Simulation summary

formula & symmetry & theory & theoretical E$_g$^dir [eV] \\
\hline
monoclinic CdAg$_2$GeS$_3$Te & #8 & r²SCAN0 & 2.065 \\